First-principles data

CHCHCHC(CH)CHC adsorbed on Ru(0001) precovered with 3.9 O per nm², 1.02 nm² cell by optB88-vdW//rev-vdW-DF2 (remark: the same calculation in rev-vdW-DF2 missed its lab check on clean surfaces; the layer rearranges into a higher form than its reference, and a lower one may exist) → formation energy (against CH4(g) and H2(g)) 7.14 eV, change in adsorption energy from the clean surface (positive if weaker) 0.93 eV
interstitial O in a-InGaZnO4 at a reduced density of 5.53 g/cm³, mean over sites, Fermi level at the conduction band minimum, against ½O2 by HISS (remark: a learned potential made the glass; not checked against measurements, and a related check on crystals missed) → formation energy (charge 0) 0.89 eV, formation energy (charge -2) -2.06 eV
CH3NC* on Mo(111) by optB88-vdW//rev-vdW-DF2 (remark: the same calculation in rev-vdW-DF2 missed its lab check) → formation energy (against CH4(g), NH3(g) and H2(g)) 1.44 eV
CH2NH2* on Rh(111) by r²SCAN+rVV10//rev-vdW-DF2 (remark: the same calculation in rev-vdW-DF2 missed its lab check; the slab's lower magnetic state isn't used) → formation energy (against CH4(g), NH3(g) and H2(g)) 0.10 eV